1. CsP₃O₈ [P1]: r2SCAN V/N 17 Å³/atom
2. La₂ScGe₂ [P4/mbm]: r2SCAN theoretical density 5.92 g cm⁻³, energy relative to competing phases 61 meV/atom, atomisation energy per atom 4.81 eV/atom, DOS(EF) 0.53 per eV per atom